MgBeC (F-43m) by DFT-HSE06 → mean atomic volume 9.8 Å3/atom
Mg5S4Se2Sr (No. 5) by DFT (LDA) (remark: doubtful: it includes the strain energy of another functional's geometry) → ΔH_f -1.56 eV atom⁻¹
AcCsS2 (11-20) surface (No. 166), 8.9 Å film by SevenNet-l3i5 (machine-learned potential) → surface energy 0.46 J/m2
AlFe2Mn (No. 216), V_Fe^{0} (next to 4 Fe and 4 Mn), 32-atom cell by PBEsol+DMFT → largest long-lived d-shell local moment in the paramagnetic state 2.981 μ_B, instantaneous d-shell moment (maximum over sites) 3.275 μ_B
Al6As3PSb2 (No. 6) by SCAN → theoretical widest DOS gap near the Fermi level E_F 1.062 eV, theoretical HOMO-LUMO gap 1.062 eV
SnGe6Si9 (Pm), P substituting for Si (site 1 of 9), 1 in 18 by GFN1-xTB (tight binding) → theoretical HOMO-LUMO gap 0.000 eV
ordered W1.5Mo0.5CuAl5 (No. 123), Ge_Al (next to 6 Al, 2 Cu, 1 Mo and 3 W), 1 in 20 by DFT-PBEsol → substitutional energy 0.47 eV
MgIrGe (P4/nmm), (100) surface, 10.2 Å film by HSE12 → workfunction 4.44 eV
kyanite (Al2O5Si), Fe_Si (site 2 of 2), 1 in 4 by PBEsol+SOC → M_tot per cell 3.998 μ_B, maximum local spin moment 3.064 μ_B, largest absolute orbital contribution to an atom's magnetic moment 0.005 μ_B
ordered In0.25Al0.75P0.25As0.75 (11-20) surface (No. 156), 8.1 Å film by DFT-PBEsol → electron affinity 3.87 eV
TiPtS3Te (P3m1) by DFT (LDA) → mean density of states in a window of roughly ±0.4 eV centred on E_F 0.489 states/eV per atom
CoGe2PdSi2 (11-20) surface (No. 160), 7.9 Å film by SG4 → mean density of states in a window of roughly ±0.2 eV centred on E_F 0.485 states/eV per atom
FePd2Se2 (No. 72) by r2SCAN-L → mean density of states in a window of roughly ±0.4 eV centred on E_F 0.515 states/eV per atom, spin polarization P close to the Fermi level -10.66 %, maximum local spin moment 0.853 μ_B
CrB-type VB (Cmcm), (100) surface, 9.0 Å film by DFT-PBEsol → workfunction 4.20 eV
AlRh5, (101) surface slab, about 11 Å thick ({331} on the underlying cubic axes), with Ir for the outermost Rh by DFT-r2SCAN → workfunction 4.86 eV
N2NbOY (010) surface (No. 26), 6.2 Å film by HISS (remark: doubtful: it includes the strain energy of another functional's geometry) → surface energy 0.79 J/m2